Computed values

[HSE] KCN (Pmmn), (001) surface, 15.8 Å film: surface energy = 0.30 J/m2
[GGA-PBEsol] (110) TaRuCoZn surface (F-43m), 8.5 Å thick: surface energy = 2.64 J/m2
[rMS-RPBEl] (10-10) Hf6PtTe2 surface (P-62m), 13.2 Å thick (remark: doubtful: it includes the strain energy of another functional's geometry): surface energy = 1.28 J/m2
[r²SCAN] (110) PtIn5 surface (I4/mcm), 10.5 Å thick: surface energy = 0.59 J/m2
[r²SCAN] (11-20) AlBiS2 surface (R-3m), 8.7 Å thick: surface energy = 0.54 J/m2
[r2SCAN+D3(BJ)] (10-10) Sc3PdAl3Si2 surface (P-62m), 11.4 Å thick: surface energy = 1.71 J/m2
[vdW-DF3-opt2] (001) YSeO3F surface (P21/c), 7.0 Å thick (remark: doubtful: it includes the strain energy of another functional's geometry): surface energy = 0.69 J/m2
[SG4] (110) Ba4PtAg2 surface (C2/m), 4.5 Å thick (remark: doubtful: it includes the strain energy of another functional's geometry): surface energy = 0.56 J/m2
[PBEsol+D3(BJ)] GaAsO4 (C2221), (110) surface, 5.0 Å film (remark: doubtful: it includes the strain energy of another functional's geometry): surface energy = 0.55 J/m2
[MACE-MPA-0 (machine-learned potential)] MnRh5In4 (P4/mmm), (101) surface, 9.3 Å film: surface energy = 1.78 J/m2
[HISS] (100) CeRh2Ge2 surface (I4/mmm), 6.2 Å thick (remark: doubtful: it includes the strain energy of another functional's geometry): surface energy = 1.69 J/m2
[HSE03] Mg2FeGa3 (P63/mmc), (10-10) surface, 13.5 Å film (remark: doubtful: it includes the strain energy of another functional's geometry): surface energy = 0.64 J/m2